Simulation summary

crystal & symmetry & system & functional & remark & result \\
\hline
GaAlAs2 & P3m1 & neutral As-on-Ga antisite (site 1 of 3), 48-atom cell & PBE & doubtful & total spin magnetic moment of the cell 0.009 Bohr magnetons \\
GeSi$_5$ & P3m1, trigonal & neutral point defect Vac$_{Ge}$, 24-atom cell & PBEsol & doubtful & total spin magnetic moment of the cell 0.183 Bohr magnetons; maximum local spin moment 0.027 Bohr magnetons \\
m-HfO$_2$ & - & point defect Nb$_{Hf}$, 25% Nb & LDA (VWN) & - & total spin magnetic moment of the cell 1 Bohr magnetons; maximum local spin moment 0.519 Bohr magnetons \\
ordered SnSe$_{0.5}$Te$_{0.5}$ & R$\bar{3}$m, rhombohedral & neutral point defect Vac$_{Se}$, 28-atom cell & PBE & doubtful & total spin magnetic moment of the cell 0.197 Bohr magnetons; maximum local spin moment 0.019 Bohr magnetons \\